{"formula": "cubic boron monoarsenide", "sg": "F-43m", "case": "F_As, charge-neutral defect, F displaced from the lattice site after relaxation", "xc": "PBEsol (partly with r²SCAN force constants) + T-matrix and Boltzmann transport", "remark": "the same calculation in r2SCAN missed its lab check; from a small supercell, whose images affect the defect strongly", "phonon thermal conductivity at 300 K and a defect density of 1 × 10¹⁷ cm⁻³ [W m⁻¹ K⁻¹]": 1220, "lattice thermal conductivity κ_L (300 K, 1e18 defects/cm³) [W m⁻¹ K⁻¹]": 955, "lattice thermal conductivity at 300 K for a defect concentration of 1 × 10¹⁹ cm⁻³ [W m⁻¹ K⁻¹]": 358, "300 K lattice thermal conductivity at a defect density of 1E20 cm-3 [W m⁻¹ K⁻¹]": 95.8}
{"formula": "monoclinic hafnium dioxide", "case": "Mg_Hf, q = -2, defect density 1×10²⁰ cm⁻³, without phonon-carrier scattering, orientational average", "xc": "PBEsol (partly with r²SCAN force constants) + T-matrix and Boltzmann transport", "remark": "the same calculation in r2SCAN missed its lab check on dopants that give free carriers; the defect's scattering is probably a little low; the host's anharmonic force constants fit less well than usual", "300 K lattice thermal conductivity with phonon MFPs boundary-limited to 20 nm [W m⁻¹ K⁻¹]": 4.70, "300 K lattice thermal conductivity with phonon MFPs boundary-limited to 100 nm [W m⁻¹ K⁻¹]": 7.05, "300 K lattice thermal conductivity with phonon MFPs boundary-limited to 1000 nm [W m⁻¹ K⁻¹]": 9.70}
{"formula": "4H-SiC", "sg": "P63mc", "case": "Y on C's site, 4H polytype, quasi-cubic (k) C site, charge +2, 1 unpaired electron, Y relaxed off the site, no free-carrier scattering, 1e20 defects/cm³", "xc": "HSE06 (partly with r²SCAN force constants) + T-matrix and Boltzmann transport", "remark": "the same calculation in r2SCAN missed its lab check on dopants that give free carriers; the defect's scattering is probably a little low; leaves out scattering by the defect's spin or reorientation; from a small supercell, whose images affect the defect strongly", "phonon thermal conductivity normal to the c-axis at 300 K [W m⁻¹ K⁻¹]": 115, "c-axis lattice thermal conductivity κ_L at 300 K [W m⁻¹ K⁻¹]": 112}
{"formula": "wurtzite aluminium nitride", "sg": "P63mc", "case": "O_N, defect charge -1, O in a relaxed off-site position, scattering by free carriers excluded, 1e20 defects per cm³, mean over crystal directions", "xc": "PBEsol (partly with r²SCAN force constants) + T-matrix and Boltzmann transport", "remark": "the same calculation in r2SCAN missed its lab check on dopants that give free carriers; the defect's scattering is probably a little low", "κ_lat at 300 K with the defect modeled as a pure force-constant perturbation [W m⁻¹ K⁻¹]": 113}
{"formula": "diamond-cubic germanium", "sg": "Fd-3m", "case": "Si_i, 1×10²⁰ cm⁻³ of defects in the +2 charge state, neglecting phonon-carrier scattering", "xc": "r²SCAN + T-matrix and Boltzmann transport", "remark": "this method missed its lab check on dopants that give free carriers", "LTC at 300 K with the defect modelled as massless and altering only the interatomic force constants [W m⁻¹ K⁻¹]": 43.0}
{"formula": "cubic boron nitride", "case": "As_B, defect charge +1, spin moment 1 μ_B, 1×10²⁰ defects per cm³, phonon-electron scattering not included", "xc": "PBEsol (partly with r²SCAN force constants) + T-matrix and Boltzmann transport", "remark": "the same calculation in r2SCAN missed its lab check on dopants that give free carriers; leaves out scattering by the defect's spin or reorientation; from a small supercell, whose images affect the defect strongly", "κ_lat at 300 K with the defects modeled as pure mass disorder [W m⁻¹ K⁻¹]": 362}
{"formula": "alpha-Al2O3", "sg": "R-3c", "case": "As on Al's site, charge +2, no free-carrier scattering, 1e20 defects/cm³", "xc": "HSE06 (partly with r²SCAN force constants) + T-matrix and Boltzmann transport", "remark": "the same calculation in r2SCAN missed its lab check on dopants that give free carriers; the defect's scattering is probably a little low", "phonon thermal conductivity normal to the c-axis at 300 K [W m⁻¹ K⁻¹]": 30.8, "c-axis lattice thermal conductivity κ_L at 300 K [W m⁻¹ K⁻¹]": 32.0}
{"formula": "zinc-blende GeSi", "case": "Ni_i, ordered model, charge q = 0", "xc": "HSE06 (partly with r²SCAN force constants) + T-matrix and Boltzmann transport", "remark": "the same calculation in r2SCAN missed its lab check; the real, disordered material conducts heat much less well; rough, as an atom is too loosely held to be harmonic", "phonon thermal conductivity at 300 K and a defect density of 1 × 10¹⁷ cm⁻³ [W m⁻¹ K⁻¹]": 132, "lattice thermal conductivity κ_L (300 K, 1e18 defects/cm³) [W m⁻¹ K⁻¹]": 130, "lattice thermal conductivity at 300 K for a defect concentration of 1 × 10¹⁹ cm⁻³ [W m⁻¹ K⁻¹]": 111, "300 K lattice thermal conductivity at a defect density of 1E20 cm-3 [W m⁻¹ K⁻¹]": 58.9, "phononic thermal conductivity at 300 K with 1 × 10²¹ defects per cubic centimetre [W m⁻¹ K⁻¹]": 22.6}
{"formula": "zinc-blende GaAs", "sg": "F-43m", "case": "Si on As's site, charge -1, no free-carrier scattering, 1e20 defects/cm³", "xc": "PBEsol (partly with r²SCAN force constants) + T-matrix and Boltzmann transport", "remark": "the same calculation in r2SCAN missed its lab check on dopants that give free carriers; the defect's scattering is probably a little low", "κ_lat at 300 K with the defect modeled as a pure force-constant perturbation [W m⁻¹ K⁻¹]": 33.7}
{"formula": "c-indium sesquioxide", "case": "H_i, charge state +1, free-carrier scattering neglected", "xc": "HSE06 (partly with r²SCAN force constants) + T-matrix and Boltzmann transport", "remark": "the same calculation in r2SCAN missed its lab check on dopants that give free carriers; the defect's scattering is probably a little low", "phonon thermal conductivity at 300 K and a defect density of 1 × 10¹⁷ cm⁻³ [W m⁻¹ K⁻¹]": 12.8, "lattice thermal conductivity κ_L (300 K, 1e18 defects/cm³) [W m⁻¹ K⁻¹]": 12.8, "lattice thermal conductivity at 300 K for a defect concentration of 1 × 10¹⁹ cm⁻³ [W m⁻¹ K⁻¹]": 12.7, "300 K lattice thermal conductivity at a defect density of 1E20 cm-3 [W m⁻¹ K⁻¹]": 12.2, "phononic thermal conductivity at 300 K with 1 × 10²¹ defects per cubic centimetre [W m⁻¹ K⁻¹]": 9.71}
{"formula": "monoclinic gallia", "case": "Na_Ga, q = -2 defect on the Ga(oct) site, excl. free-carrier scattering, directional avg.", "xc": "PBEsol (partly with r²SCAN force constants) + T-matrix and Boltzmann transport", "remark": "the same calculation in r2SCAN missed its lab check on dopants that give free carriers; the defect's scattering is probably a little low", "phonon thermal conductivity at 300 K and a defect density of 1 × 10¹⁷ cm⁻³ [W m⁻¹ K⁻¹]": 17.0, "lattice thermal conductivity κ_L (300 K, 1e18 defects/cm³) [W m⁻¹ K⁻¹]": 16.9, "lattice thermal conductivity at 300 K for a defect concentration of 1 × 10¹⁹ cm⁻³ [W m⁻¹ K⁻¹]": 16.7, "300 K lattice thermal conductivity at a defect density of 1E20 cm-3 [W m⁻¹ K⁻¹]": 15.0, "phononic thermal conductivity at 300 K with 1 × 10²¹ defects per cubic centimetre [W m⁻¹ K⁻¹]": 9.22}
{"formula": "magnesium monoxide", "sg": "Fm-3m", "case": "Y_Mg, 1×10²⁰ cm⁻³ of defects in the +1 charge state, neglecting phonon-carrier scattering", "xc": "HSE06 (partly with r²SCAN force constants) + T-matrix and Boltzmann transport", "remark": "the same calculation in r2SCAN missed its lab check on dopants that give free carriers; the defect's scattering is probably a little low", "κ_lat at 300 K with the defect modeled as a pure force-constant perturbation [W m⁻¹ K⁻¹]": 46.1}
{"formula": "wurtzite zinc monoxide", "sg": "P63mc", "case": "S_O, defect charge q = 0, n_def = 1 × 10^20 cm^-3, orientation-averaged", "xc": "PBEsol (partly with r²SCAN force constants) + T-matrix and Boltzmann transport", "remark": "the same calculation in r2SCAN missed its lab check", "κ_lat at 300 K with the defects modeled as pure mass disorder [W m⁻¹ K⁻¹]": 45.9, "κ_lat at 300 K with the defect modeled as a pure force-constant perturbation [W m⁻¹ K⁻¹]": 39.6}
{"formula": "ZnInGaO4", "sg": "R3m", "case": "S on O's site, ordered model, (1 Ga + 3 Zn)-coordinated O site, neutral, 1e20 defects/cm³", "xc": "PBEsol (partly with r²SCAN force constants) + T-matrix and Boltzmann transport", "remark": "the same calculation in r2SCAN missed its lab check; the real, disordered material conducts heat much less well", "phonon thermal conductivity normal to the c-axis at 300 K [W m⁻¹ K⁻¹]": 21.9, "c-axis lattice thermal conductivity κ_L at 300 K [W m⁻¹ K⁻¹]": 17.2}
{"formula": "diamond cubic Si", "sg": "Fd-3m", "case": "Cl on Si's site, charge +1, no free-carrier scattering", "xc": "r²SCAN + T-matrix and Boltzmann transport", "remark": "this method missed its lab check on dopants that give free carriers; rough, as its electronic state depends on the k-points; rough, as an atom is too loosely held to be harmonic; its structure depends on the supercell's size", "phonon thermal conductivity at 300 K and a defect density of 1 × 10¹⁷ cm⁻³ [W m⁻¹ K⁻¹]": 163, "lattice thermal conductivity κ_L (300 K, 1e18 defects/cm³) [W m⁻¹ K⁻¹]": 155, "lattice thermal conductivity at 300 K for a defect concentration of 1 × 10¹⁹ cm⁻³ [W m⁻¹ K⁻¹]": 120, "300 K lattice thermal conductivity at a defect density of 1E20 cm-3 [W m⁻¹ K⁻¹]": 58.4}
{"formula": "C", "sg": "Fd-3m", "case": "Ca on C's site, charge -1, 1 unpaired electron, no free-carrier scattering", "xc": "r²SCAN + T-matrix and Boltzmann transport", "remark": "this method missed its lab check on dopants that give free carriers; leaves out scattering by the defect's spin or reorientation", "phonon thermal conductivity at 300 K and a defect density of 1 × 10¹⁷ cm⁻³ [W m⁻¹ K⁻¹]": 2320, "lattice thermal conductivity κ_L (300 K, 1e18 defects/cm³) [W m⁻¹ K⁻¹]": 2140, "lattice thermal conductivity at 300 K for a defect concentration of 1 × 10¹⁹ cm⁻³ [W m⁻¹ K⁻¹]": 1410, "300 K lattice thermal conductivity at a defect density of 1E20 cm-3 [W m⁻¹ K⁻¹]": 455}
{"formula": "zinc-blende BP", "sg": "F-43m", "case": "Y on B's site, neutral, Y relaxed off the site, 1e20 defects/cm³", "xc": "HSE06 (partly with r²SCAN force constants) + T-matrix and Boltzmann transport", "remark": "the same calculation in r2SCAN missed its lab check; may not be converged in the phonon mesh; from a small supercell, whose images affect the defect strongly", "300 K lattice thermal conductivity with phonon MFPs boundary-limited to 20 nm [W m⁻¹ K⁻¹]": 24.4, "300 K lattice thermal conductivity with phonon MFPs boundary-limited to 100 nm [W m⁻¹ K⁻¹]": 47.8, "300 K lattice thermal conductivity with phonon MFPs boundary-limited to 1000 nm [W m⁻¹ K⁻¹]": 69.6}
{"formula": "α-beryllium monoxide", "case": "Cl_O, 1×10²⁰ cm⁻³ of defects in the +1 charge state, neglecting phonon-carrier scattering", "xc": "r²SCAN + T-matrix and Boltzmann transport", "remark": "this method missed its lab check on dopants that give free carriers; the defect's scattering is probably a little low", "phonon thermal conductivity normal to the c-axis at 300 K [W m⁻¹ K⁻¹]": 193, "c-axis lattice thermal conductivity κ_L at 300 K [W m⁻¹ K⁻¹]": 196}
{"formula": "zinc-blende InAs", "sg": "F-43m", "case": "S on As's site, charge +1, no free-carrier scattering, 1e20 defects/cm³", "xc": "r²SCAN + T-matrix and Boltzmann transport", "remark": "this method missed its lab check on dopants that give free carriers; the host's gap nearly or wholly closes in this functional", "κ_lat at 300 K with the defects modeled as pure mass disorder [W m⁻¹ K⁻¹]": 22.6}
{"formula": "zinc-blende gallium monophosphide", "sg": "F-43m", "case": "W_Ga, 1×10²⁰ cm⁻³ of defects in the -1 charge state, neglecting phonon-carrier scattering", "xc": "PBEsol (partly with r²SCAN force constants) + T-matrix and Boltzmann transport", "remark": "the same calculation in r2SCAN missed its lab check on dopants that give free carriers; the defect's scattering is probably a little low; from a small supercell, whose images affect the defect strongly", "300 K lattice thermal conductivity with phonon MFPs boundary-limited to 20 nm [W m⁻¹ K⁻¹]": 6.21, "300 K lattice thermal conductivity with phonon MFPs boundary-limited to 100 nm [W m⁻¹ K⁻¹]": 12.7, "300 K lattice thermal conductivity with phonon MFPs boundary-limited to 1000 nm [W m⁻¹ K⁻¹]": 22.6}
{"formula": "cubic zinc monoselenide", "case": "Sn_Zn, charge state +2, free-carrier scattering neglected", "xc": "r²SCAN + T-matrix and Boltzmann transport", "remark": "this method missed its lab check on dopants that give free carriers; the defect's scattering is probably a little low; the change in the bonds probably reaches beyond the atoms calculated", "phonon thermal conductivity at 300 K and a defect density of 1 × 10¹⁷ cm⁻³ [W m⁻¹ K⁻¹]": 18.2, "lattice thermal conductivity κ_L (300 K, 1e18 defects/cm³) [W m⁻¹ K⁻¹]": 18.1, "lattice thermal conductivity at 300 K for a defect concentration of 1 × 10¹⁹ cm⁻³ [W m⁻¹ K⁻¹]": 17.6, "300 K lattice thermal conductivity at a defect density of 1E20 cm-3 [W m⁻¹ K⁻¹]": 14.5, "phononic thermal conductivity at 300 K with 1 × 10²¹ defects per cubic centimetre [W m⁻¹ K⁻¹]": 7.58}
{"formula": "beta-trisilicon tetranitride", "sg": "P63/m", "case": "Pt_Si, defect charge -4, Pt in a relaxed off-site position, scattering by free carriers excluded, 1e20 defects per cm³, mean over crystal directions", "xc": "PBEsol (partly with r²SCAN force constants) + T-matrix and Boltzmann transport", "remark": "the same calculation in r2SCAN missed its lab check on dopants that give free carriers; the defect's scattering is probably a little low; this method makes the pure crystal's conductivity far too high", "300 K lattice thermal conductivity with phonon MFPs boundary-limited to 20 nm [W m⁻¹ K⁻¹]": 13.0, "300 K lattice thermal conductivity with phonon MFPs boundary-limited to 100 nm [W m⁻¹ K⁻¹]": 19.9, "300 K lattice thermal conductivity with phonon MFPs boundary-limited to 1000 nm [W m⁻¹ K⁻¹]": 26.0}
{"formula": "wurtzite gallium mononitride", "sg": "P63mc", "case": "Na_Ga, q = -2, defect density 1×10²⁰ cm⁻³, without phonon-carrier scattering, orientational average", "xc": "PBEsol (partly with r²SCAN force constants) + T-matrix and Boltzmann transport", "remark": "the same calculation in r2SCAN missed its lab check on dopants that give free carriers", "κ_lat at 300 K with the defects modeled as pure mass disorder [W m⁻¹ K⁻¹]": 164}